Calculated properties

rhenium in P63/mmc, #194, free-standing (10-10) nanofilm (thickness 1.91 nm), 16 atomic layers, both faces Re-terminated and cut 0.80 Å above the next layer; PBEsol on rescaled r²SCAN geometries (remark: not checked against measurements); excess energy with respect to bulk at 0 K 0.312 eV/atom; excess energy normalized by the nominal surface area at 0 K 3.27 J m⁻²